Computed values

With r²SCANh, we obtain for CuTa3O8 (copper tantalum oxide) [#72] a calculated direct gap E_g^dir of 2.29 eV, a calculated band-gap energy (incl. SOC) of 2.21 eV, a D_calc of 9.18 g cm⁻³ and a formation energy with respect to competing phases of 23 meV per atom. Calculations on SnOF2 [#15] with HSE06 yield a calculated direct gap E_g^dir of 3.95 eV. Calculations on LiAgIn2Te4 [I-4] with HSE06 yield a calculated direct gap E_g^dir of 1.63 eV. With HSE06, we obtain for TiScSbO6 [#102] a calculated direct gap E_g^dir of 3.69 eV, a calculated band-gap energy (incl. SOC) of 3.69 eV, a D_calc of 5.09 g cm⁻³ and a formation energy with respect to competing phases of 20 meV per atom.